Calculated properties

Within HLE16, Hg2CuBS4 (space group #82) is found to have an electron effective mass of 0.21 electron masses.